barium aluminum niobate (Fm-3m), biaxially strained by +2% in the (111) plane, cell otherwise fixed by LAK (remark: doubtful: the result may have an error that comes from the set-up or the analysis) => directional harmonic mean hole mass ⟨1/m_h*⟩⁻¹ 1.359 m_0
beta-SnSe (Cmcm), +1% uniaxial strain along [001] by rev-vdW-DF2 (remark: doubtful: the gap is so narrow that the bands may be inverted) => directional harmonic mean hole mass ⟨1/m_h*⟩⁻¹ 0.077 m_0; vs experimental value: unstrained SnSe (orthorhombic, Pnma): hole mass = 0.15 m_e (density-of-states)
InAl2P2As (P3m1) by TPSS => directional harmonic mean hole mass ⟨1/m_h*⟩⁻¹ 0.268 m_0
Pb3SeTe2 (P-3m1) by DFT (PBEsol) (remark: doubtful) => directional harmonic mean hole mass ⟨1/m_h*⟩⁻¹ 0.103 m_0
FeCdRbCsH6 (P3m1) by optB88-vdW (remark: doubtful) => directional harmonic mean hole mass ⟨1/m_h*⟩⁻¹ 7.902 m_0
SiH3BrClF (Pnma) by rVV10 (remark: doubtful) => directional harmonic mean hole mass ⟨1/m_h*⟩⁻¹ 3.151 m_0
Li2SnGeS4 (Cm), -1% biaxial strain in the (100) plane by DFT (LDA) (remark: doubtful) => directional harmonic mean hole mass ⟨1/m_h*⟩⁻¹ 0.594 m_0
WHfO5 (C2/m), Cm-type order, 86% pairs of dissimilar atoms by LAK (remark: doubtful) => directional harmonic mean hole mass ⟨1/m_h*⟩⁻¹ 2.118 m_0
ZnSr2NSb (P21/m) by MGGAC => directional harmonic mean hole mass ⟨1/m_h*⟩⁻¹ 0.267 m_0
AlAuMg2Te4 (I-42m) by DFT (r2SCAN) => directional harmonic mean hole mass ⟨1/m_h*⟩⁻¹ 0.439 m_0, G_H 16.23 GPa, Young's modulus (Voigt–Reuss–Hill average) 43.50 GPa, elastic stiffness c11 58.90 GPa, elastic stiffness c12 39.06 GPa
BeTe (F-43m), +2.4% uniaxial strain along [110], other dimensions held by DFT (LDA) => directional harmonic mean hole mass ⟨1/m_h*⟩⁻¹ 0.280 m_0, strain energy per atom 4.416 meV per atom, uniaxial stress (tension positive) 2.859 GPa
GeClF3 (Cmc21), P = 3 GPa by rVV10 (remark: doubtful) => directional harmonic mean hole mass ⟨1/m_h*⟩⁻¹ 2.374 m_0